We ran r²SCAN+rVV10 on the etch step (*Si)GeHF2 → *SiH + GeF2(g) (GeF2 leaving) on Si(111) whose top-layer Si atoms each carry one H (1.15 nm² cell) and found that its length of the new Si-H bond in the product is 1.50 Å.